With r²SCAN+D3(BJ), we obtain for CsRbN₃I (space group P42₁2) a formation energy of -0.81 eV/atom. Calculations on RuRh3Pt4 (space group P4/mmm) (on the lattice of RuRh3Al4) with PBEsol yield a DOS within ~0.2 eV of EF of 1.297 states/eV per atom. With LDA, we obtain for Al₂InB₂As₅ (space group Cm) an atomic volume of 19.1 A^3/atom. Calculations on SrPd (space group R-3m) with HSE06 yield an atomic volume of 34.8 A^3/atom. Calculations on In₂TiF₆ (space group C2/m) (shear strain of +3% between the [001] and [010] directions) with r2SCAN (remark: doubtful: it relaxed to a cell whose proportions differ from the given one's by over 8%) yield a min. optical phonon freq. at Γ (imag. as negative) of 25.16 cm-1, an average ε∞ of 3.612 and a directionally averaged long-wavelength refractive index of 1.901. With r2SCAN, we obtain for Au5InP (space group P4/mmm) an atomic volume of 18.5 A^3/atom. With HISS, we obtain for SrNi₂Si₂N (space group Fmmm) a DOS within ~0.4 eV of EF of 0.243 states/eV per atom. With r²SCAN+SOC, we obtain for CuAg₃ (space group Pm-3m) a DOS within ~0.2 eV of EF of 0.258 states/eV per atom. With PBEsol, we obtain for V₂H (space group I4₁/amd) a formation energy of -0.20 eV/atom. Calculations on ScZr₂N₂ (space group Immm) with MACE-MPA-0 (machine-learned potential) yield an atomic volume of 14.4 A^3/atom. With HSE06, we obtain for ScZnAlO₄ (space group R3m) a theoretical band gap of 5.10 eV. With PBEsol, we obtain for Zr₂TiVN₄ (space group I4/mmm) (remark: not the ground state) a magnetization M of 0.14 Bohr magnetons per atom. Calculations on SnSi₂ (space group Imm2) with r²SCANh yield a theoretical min. direct gap of 1.292 eV. Calculations on HfSe₂ (space group Pbca) with r2SCAN yield a formation energy of -1.37 eV/atom. With r²SCAN+rVV10, we obtain for Bi₂GeSb₂Te₇ (space group P-3m1) (remark: without LO-TO splitting) a highest optical phonon frequency at Γ of 171 cm-1. With GW (G0W0@r²SCAN), we obtain for Cu₂GaAlS₄ (space group I-42m) a theoretical band gap of 1.83 eV. With HSE06, we obtain for SrAgAuAl₃ (space group P6₃/mmc) an atomic volume of 20.1 A^3/atom. Calculations on Sc₃InS₆ (space group R3) with LDA (remark: without LO-TO splitting) yield a highest optical phonon frequency at Γ of 355 cm-1. With HSE06, we obtain for LaNaOTe (space group P4/nmm) (keeping the LaNaOSe lattice) a theoretical band gap of 2.97 eV. With r2SCAN, we obtain for CoNi (space group R-3m) a min. optical phonon freq. at Γ (imag. as negative) of 134.6 cm-1. With PBEsol, we obtain for KZn2AlS4 (space group I-42m) an atomic volume of 21.8 A^3/atom. Calculations on NaLi₃TiS₄ (space group P-43m) with TASK yield an average electron effective mass of 2.65 m_0. Calculations on Pb₂Si₃C₃ (space group Pm) with LDA yield an atomic volume of 15.3 A^3/atom. With r²SCAN+rVV10, we obtain for B3 ZnO (-1.6% axial strain in the [110] direction) a theoretical band gap of 1.05 eV. In the lab, unstrained ZnO (zinc blende, F-43m) shows a band gap of 3.27 eV. With r²SCAN+rVV10, we obtain for PtPb₃SeTe₃ (space group R3m) a DOS within ~0.2 eV of EF of 0.428 states/eV per atom. With LDA, we obtain for HfTe3 (space group P21/m) an atomic volume of 27.2 A^3/atom. With LDA, we obtain for V₄GaGe (space group P4/mmm) (+2% isotropic strain within the (001) plane) a DOS within ~0.2 eV of EF of 0.811 states/eV per atom, an E_strain of 11.31 meV per atom and an average in-plane stress (tensile positive) of 6.319 GPa. With PBEsol, we obtain for WVSi₂ (space group P-6m2) a K0 of 204 GPa. Calculations on Ru2PtAl3 (space group Cmmm) (at 3 GPa) with PET-OMAD-S (machine-learned potential) yield a min. optical phonon freq. at Γ (imag. as negative) of 117.3 cm-1. Calculations on Hg₂Zn₃S₂Te₃ (space group Imm2) (+2% axial strain in the [100] direction) with optB88-vdW yield an E_strain of 2.567 meV per atom and an axial stress under uniaxial loading (tensile positive) of 0.995 GPa. Calculations on L12 Mn₃Ge (space group Pm-3m) with PET-OMat-S (machine-learned potential) yield an atomic volume of 12.2 A^3/atom. With PBEsol, we obtain for Cs₃RbPd₂Te₂Se₂ (space group P1) a hole effective mass (harmonic mean over directions) of 1.055 m_0, a shear modulus (VRH average) of 7.99 GPa, a Young's modulus E in the Hill approximation of 21.64 GPa, a highest Gamma-point phonon wavenumber of the calculated cell of 219.1 cm-1, a mixing energy relative to Cs₃RbPd₂Te₄ and Cs₃RbPd₂Se₄ in the C2 structure of 13.22 meV per atom and a νH of 0.354.